When Ti4VFe (space group C2/m) is calculated with DFT (r2SCAN), the elastic tensor component C44 is 70.4 GPa, the elastic tensor component C55 is 55.0 GPa, the elastic tensor component C66 is 52.5 GPa, the elastic tensor component C15 is 5.1 GPa, the elastic tensor component C25 is 7.2 GPa and the elastic tensor component C35 is 0.7 GPa.